Computed values

| formula | space group | system | method | remark | result | lab value |
|---|---|---|---|---|---|---|
| Nb₄Si₃ | Pnma, orthorhombic | - | r2SCAN | - | theoretical band gap 0.00 eV | - |
| Ca2MnAl3 | P4332 | (310) surface | r2SCAN | - | specific surface energy 0.98 J m-2 | - |
| MoMn2B4 | Immm | - | r2SCAN | - | net spin moment 0.61 μB/atom | - |
| Mg₄BN₆C₂F | P2₁/m, monoclinic | - | r2SCAN+rVV10 | - | heat of formation -1.17 eV/atom | - |
| YSe₂F | Cmcm, orthorhombic | - | r2SCAN+rVV10 | - | net spin moment 0.00 μB/atom | - |
| Pt₄Co₁₂N₃ | I4/mmm, tetragonal | - | r2SCAN | - | net spin moment 1.20 μB/atom | - |
| Mn₃Nb₅ | Im3̄m, cubic | double counting: fixed, bands: pbesol, kelvin: 600 | PBEsol+DMFT at 600 K with a fixed double counting, paramagnetic | - | DMFT-calculated electronic gap of the paramagnet 0.0 eV; DMFT mass renormalization 1.29; coefficient of the T-linear electronic heat capacity per formula unit in DMFT 15.4 mJ/(mol K²); largest long-time local moment (z component, paramagnetic DMFT) 0.28 Bohr magnetons; maximum instantaneous local moment along a single axis (DMFT) 1.97 Bohr magnetons | - |
| orthorhombic RhLaO₃ | - | - | G0W0@r2SCAN, before the exciton | - | theoretical G0W0 band gap without excitonic effects 1.64 eV | - |
| Al₂CoMn | Cmcm, orthorhombic | - | r2SCAN | - | largest local moment 3.48 Bohr magnetons; saturation magnetic polarisation Js 0.00 T; magnitude of the spin polarisation of the Fermi-level density of states 0.00 %; ferromagnetic stabilization energy relative to the lowest competing magnetic order -50 meV per magnetic atom | - |
| MgBe2H6 | C2/c | - | r2SCANh | - | heat of formation -0.14 eV/atom | - |
| Zr₃PbO₂ | Cmcm, orthorhombic | - | r2SCAN+rVV10 | - | average volume per atom 17.9 Å³/atom | - |
| GaFeO₃ | Cm, monoclinic | - | r2SCAN+U | - | theoretical band gap 2.75 eV | GaFeO3 (Pna21): band gap 2.3 eV (approximate value) |
| Sr2MgMn2As2O2 | I4/mmm | (118) surface | r2SCAN | perhaps lowered by a distortion | specific surface energy 1.16 J m-2 | - |
| Zr₂Cd₃CaNa₄O₁₀ | P1, triclinic | - | HSE06 | - | theoretical band gap 3.71 eV | - |
| Cu2ThO4 | P42/nnm | - | r2SCAN+U | - | compression modulus 182 GPa | - |
| Co₄Nb₈C₉ | C2/m, monoclinic | double counting: fixed, bands: pbesol, kelvin: 600 | PBEsol+DMFT at 600 K with a fixed double counting, paramagnetic | - | DMFT-calculated electronic gap of the paramagnet 0.0 eV; DMFT mass renormalization 1.38; coefficient of the T-linear electronic heat capacity per formula unit in DMFT 43.8 mJ/(mol K²); largest long-time local moment (z component, paramagnetic DMFT) 0.32 Bohr magnetons; maximum instantaneous local moment along a single axis (DMFT) 1.66 Bohr magnetons | - |
| InMoO3 | P21/m | - | r2SCAN | - | theoretical band gap 0.58 eV | - |
| HgMg₄O₅ | R3̄m, rhombohedral | - | r2SCAN+rVV10 | - | calculated density 5.91 g/cm3; energy above the convex hull of competing phases 23 meV per atom; cohesive energy (E_coh) 4.71 eV/atom | - |
| CoNb | Pm3̄m, cubic | - | r2SCAN | - | shear elastic modulus 83.1 GPa; Young's modulus E 219 GPa | - |
| Ni2ZrRuCl12 | P312 | double counting: following, kelvin: 600 | PBEsol+DMFT at 600 K, paramagnetic | - | largest long-time local moment (z component, paramagnetic DMFT) 1.90 Bohr magnetons; maximum instantaneous local moment along a single axis (DMFT) 2.13 Bohr magnetons | - |
| KCuHfS3 | Cmcm | - | r2SCAN | - | net spin moment 0.00 μB/atom | - |
| TiYN₂ | P1, triclinic | - | r2SCAN | - | net spin moment 0.00 μB/atom | - |
| Be2AlO2N | R3m | - | r2SCAN | - | shear elastic modulus 185 GPa; Young's modulus E 440 GPa | - |
| WNbInN₄ | Imm2, orthorhombic | - | r2SCAN | - | calculated density 8.53 g/cm3; energy above the convex hull of competing phases 102 meV per atom; cohesive energy (E_coh) 5.67 eV/atom; DOS at the Fermi level 0.20 per eV per atom | - |